Calculated properties

Task: estimate the PBEsol result for Ti diffusion along the Σ7 (0001) twist grain boundary in hcp Ru (remark: the same calculation in r2SCAN missed its lab check).
Answer: migration energy of the Ti–vacancy pair on Ru sites along [31̄2̄0] 2.14 eV and migration energy of the Ti–vacancy pair on Ru sites along [1̄54̄0] 2.14 eV